We ran r²SCAN on CHfSbZr (No. 186) and found that its size of the Sb NMR quadrupolar coupling CQ is 246 MHz and its highest NQR transition frequency for Sb is 73.7 MHz.
We ran r²SCAN on Sc2CoPd (P4/mmm) and found that its size of the Co NMR quadrupolar coupling CQ is 14.7 MHz, its highest NQR transition frequency for Co is 3.16 MHz, its electric field gradient Vzz at Pd is 4.19 ×10²¹ V/m², its asymmetry parameter of the electric field gradient at Pd is 0.00, its size of the Pd NMR quadrupolar coupling CQ is 66.8 MHz and its highest NQR transition frequency for Pd is 20.0 MHz.
We ran r2SCAN+rVV10 on C12H12F3NO3S (No. 1) and found that its size of the S NMR quadrupolar coupling CQ is 11.3 MHz and its highest NQR transition frequency for S is 5.66 MHz.
When NaLaUS4 (Imma) is calculated with r2SCAN+rVV10, the size of the La NMR quadrupolar coupling CQ is 44.4 MHz and the highest NQR transition frequency for La is 9.10 MHz.
We ran r²SCAN on Al2CaSi2 (No. 164) and found that its size of the Al NMR quadrupolar coupling CQ is 1.37 MHz, its highest NQR transition frequency for Al is 0.410 MHz and its electric field gradient Vzz at Si is -0.01 ×10²¹ V/m².
When Bi2CoHf6 (No. 189) is calculated with r²SCAN, the size of the Bi NMR quadrupolar coupling CQ is 48.5 MHz and the highest NQR transition frequency for Bi is 8.08 MHz.
When Ca4Rh7Sb6 (Im-3m) is calculated with r²SCAN, the size of the Sb NMR quadrupolar coupling CQ is 89.6 MHz and the highest NQR transition frequency for Sb is 26.9 MHz.
When CoNiTi2 (No. 38) is calculated with r²SCAN, the size of the Ni NMR quadrupolar coupling CQ is 11.0 MHz and the highest NQR transition frequency for Ni is 5.51 MHz.